{"formula": "LaScPd5PtSi", "sg": "Cm", "xc": "r2SCAN", "mean distance from La to its 15 nearest neighbours [Å]": 3.169, "mean distance from Sc to its 15 nearest neighbours [Å]": 3.164}